Computed values

trigonal Al2BSb4Sc (P3m1) by PBE => formation energy per atom 0.08 eV/atom
vanadium aluminium carbide MAX phase (P63/mmc) by SCAN => DOS near E_F (about ±0.2 eV) 0.546 states/eV per atom
TiRuNi2Si8 (Cmmm) by revPBE => DOS near E_F (about ±0.4 eV) 0.323 states/eV per atom
TaRuCN (P3m1) by TPSS (remark: doubtful: it includes the strain energy of another functional's geometry) => formation energy per atom -0.09 eV/atom
monoclinic Ga5InN6 (Cm) by GLLB-SC => CBM effective mass 0.16 m_0
hexagonal FMgNZn (P-6m2), -2% biaxial strain parallel to (0001) by PBEsol => unit-cell edge length a 3.440 angstrom, lattice parameter c 4.508 angstrom, theoretical density 4.410 g/cc, mean NN distance 1.986 angstrom, smallest first-neighbour distance of zinc 1.986 angstrom, longest Zn–X distance (X = first-shell neighbor) 2.254 angstrom
quartz (silicon(IV) oxide) (P3221), -2.4% biaxial strain parallel to (0001) by PBE => calculated band-gap energy 5.91 eV; vs observed: unstrained SiO2 (quartz, P3121): band gap 9.0 eV (approximate)
trigonal AlGaN4Sc2 (P3m1), uniaxial [1-100] strain of -3.6% by PBEsol => mean atomic volume 12.4 Å³/atom
GaTe, sheet by PBEsol (remark: doubtful) => hole conductivity effective mass (directional harmonic mean) 2.271 m_0
tetragonal PdPt (P4/mmm), lattice parameters set to PdNi values by PET-OMat-S (machine-learned potential) => bulk modulus 446 GPa
monoclinic AlB2N3 (Cm), uniaxial [001] strain of +2% by PBE => unit-cell edge length a 5.817 angstrom, b lattice parameter 2.638 angstrom, lattice parameter c 7.198 angstrom, theoretical density 2.834 g/cc, mean NN distance 1.548 angstrom, smallest first-neighbour distance of boron 1.484 angstrom
orthorhombic GeN2Sn (Ima2), +1% biaxial strain parallel to (001) by r2SCAN => calculated band-gap energy 0.87 eV
zirconium disulphide (ZrS2), 2D slab by PBEsol => VBM depth below vacuum 6.38 eV
trigonal Ge2Sc2Se5 (P-3m1) by rev-vdW-DF2 => formation energy per atom -1.04 eV/atom
tetragonal CCoO2Sr (P4/mmm) by LDA (remark: doubtful: it includes the strain energy of another functional's geometry) => formation energy per atom -1.03 eV/atom
trigonal CN2Zr3 (P-3m1), +2% biaxial strain parallel to (0001) by PBEsol => DOS near E_F (about ±0.2 eV) 0.304 states/eV per atom, strain energy 14.78 meV/atom, mean in-plane stress (negative in compression) 9.717 GPa